[r²SCAN+rVV10] SrF2 (111), top Sr atom (originally bonded to 7 F) carrying 1 PEt3, simulation cell with a 1.29 nm² cross-section parallel to the surface: atomic charge of Sr from Bader analysis = 1.70 e, sum of the Bader charges of the ligands = 0.04 e, Sr atom outward displacement = 0.07 Å, minimum Sr-surface bond length = 2.51 Å, number of bonds still linking the Sr atom to the surface = 7